Calculated properties

## GeSiO4 (space group No. 141)
DFT (r2SCAN) results
ΔH_f: -2.06 eV/atom

## In2Ga2AlP5 (space group No. 160)
PET-OMat-S (machine-learned potential) results
ΔH_f: -0.36 eV/atom

## Si2CGe (space group No. 31)
revPBE+D3(BJ) results
remark: doubtful: it includes the strain energy of another functional's geometry
ΔH_f: 0.10 eV/atom

## SnGe2 (space group No. 8)
DFT (PBEsol) results
ΔH_f: 0.04 eV/atom